Calculated properties

monoclinic HfO2, F substitutional on O paired with H at an interstitial site (F_O–H_i), charge +1, spin 1/2, on the O site with 3 Hf at a mean 2.08 Å, about C1 symmetry, nucleus: Hf with 7 O at 2.05 to 2.24 Å, 3.34 Å from the atom with the most spin by DD-PBE0 on HSE06 geometries (remark: this charge is never the stable one) -> Voronoi spin population of the atom 0.030 electrons
α-quartz SiO2, Mg substitutional on Si paired with a N substitutional on O (Mg_Si–N_O), charge +2, spin 1/2, about C1 symmetry, nucleus: Si with 4 O at 1.60 to 1.69 Å, 2.65 Å from the atom with the most spin by r²SCAN on HSE06 geometries -> Voronoi spin population of the atom 0.024 electrons
beta-Si3N4 (#176), Fe at an interstitial site (Fe_i), charge +2, spin 2, about Ci symmetry, nucleus: Si with 4 N at 1.72 to 1.78 Å, 3.47 Å from the atom with the most spin, mean of 2 alike, the 2nd highest in isotropic coupling's size of 3 such by DFT-HSE06 -> Voronoi spin population of the atom 0.002 electrons, integrated d spin density inside the atomic PAW sphere 0.001 electrons
ordered Hf0.5Zr0.5O2 (#7), La substitutional on Hf (La_Hf), polar orthorhombic phase, Hf and Zr in alternate (001) planes, charge 0, spin 1/2, about C1 symmetry, nucleus: Hf with 7 O at 2.02 to 2.23 Å, 2.2 Å from the atom with the most spin by DD-PBE0 on HSE06 geometries (remark: a lower, rearranged state exists; the defect's images may have set the spin's place) -> Voronoi spin population of the atom -0.017 electrons
Si, substitutional Al paired with substitutional Au (Al_Si–Au_Si), charge +1, spin 1/2, about Cs symmetry, nucleus: Si with 4 Si at 2.33 to 2.36 Å, 6.17 Å from the atom with the most spin, mean of 2 alike by PBEsol on HSE06 geometries -> Voronoi spin population of the atom 0.025 electrons
alpha-Al2O3 (R-3c), C on O's site, charge -1, spin 1/2, about C2 symmetry, nucleus: O with 4 Al at 1.80 to 2.09 Å, 2.64 Å from the atom with the most spin, mean of 2 alike by r²SCAN on HSE06 geometries -> Voronoi spin population of the atom 0.005 electrons
Si2N2O (Cmc21), Cu on Si's site, charge -1, spin 1, about C1 symmetry, nucleus: Si with 1 O at 1.63 Å and 3 N at 1.69 to 1.74 Å, 3.14 Å from the atom with the most spin by PBEsol on HSE06 geometries -> Voronoi spin population of the atom 0.007 electrons
GaP (gallium phosphide), gallium–phosphorus divacancy (V_Ga–V_P), charge -3, spin 1/2, about Cs symmetry, nucleus: P with 4 Ga at 2.34 to 2.42 Å, 5.77 Å from the atom with the most spin, mean of 2 alike by DD-PBE0 on HSE06 geometries -> Voronoi spin population of the atom 0.034 electrons
anatase TiO2 (#141), Fe substitutional on Ti (Fe_Ti), charge 0, spin 2, about D2d symmetry, nucleus: Ti with 6 O at 1.88 to 2.01 Å, 3.04 Å from the atom with the most spin, mean of 4 alike by DD-PBE0 on HSE06 geometries -> Voronoi spin population of the atom 0.007 electrons
wurtzite GaN (P63mc), Ge on N's site, charge +2, spin 3/2, about C3v symmetry, nucleus: Ga with 4 N at 1.92 to 1.96 Å, 5.0 Å from the atom with the most spin, mean of 6 alike by PBEsol on HSE06 geometries -> Voronoi spin population of the atom 0.009 electrons
4H-SiC, carbon divacancy (V_C–V_C), 4H polytype, charge +1, spin 1/2, on the hexagonal site of C and the quasi-cubic site of C, about Cs symmetry, nucleus: Si with 4 C at 1.88 to 1.92 Å, 3.09 Å from the atom with the most spin, mean of 2 alike by r²SCAN on HSE06 geometries -> Voronoi spin population of the atom 0.005 electrons
rutile SnO2, O self-interstitial (O_i), charge +1, spin 1/2, about C1 symmetry, nucleus: Sn with 7 O at 1.94 to 2.34 Å, 2.28 Å from the atom with the most spin by r²SCAN on HSE06 geometries -> Voronoi spin population of the atom -0.002 electrons
β-Ga2O3, F substitutional on O paired with a N substitutional on O (F_O–N_O), charge +1, spin 1/2, on the O site with 3 Ga at a mean 1.91 Å and the O site with 3 Ga at a mean 1.87 Å, about C1 symmetry, nucleus: Ga with 1 N at 1.93 Å and 4 O at 1.94 to 2.08 Å, 1.93 Å from the atom with the most spin by DD-PBE0 on HSE06 geometries -> Voronoi spin population of the atom -0.004 electrons
zinc-blende SiGe (F-43m), interstitial C, an ordered alloy, charge +1, spin 1/2, about C2v symmetry, nucleus: Si with 1 C at 1.84 Å and 3 Ge at 2.38 to 2.52 Å, 1.84 Å from the atom with the most spin, mean of 2 alike by PBEsol on HSE06 geometries (remark: sensitive to the k-mesh) -> Voronoi spin population of the atom 0.016 electrons
GaAs (gallium arsenide), C at an interstitial site (C_i), charge 0, spin 1, about Cs symmetry, nucleus: Ga with 1 C at 1.97 Å and 3 As at 2.43 to 2.54 Å, 1.97 Å from the atom with the most spin, the higher in isotropic coupling's size of 2 such by DD-PBE0 on HSE06 geometries -> Voronoi spin population of the atom 0.027 electrons
Ge, divacancy (V2) (V_Ge–V_Ge), at the measured lattice, charge -2, spin 1, about C2h symmetry, nucleus: Ge with 4 Ge at 2.45 to 2.49 Å, 4.41 Å from the atom with the most spin, mean of 2 alike by DFT-HSE06 (remark: the ground state is unsure; probably depends on the cell's size) -> Voronoi spin population of the atom 0.015 electrons, atomic s spin population ρs (PAW sphere) 0.003 electrons, integrated p spin density inside the atomic PAW sphere 0.003 electrons, integrated d spin density inside the atomic PAW sphere 0.001 electrons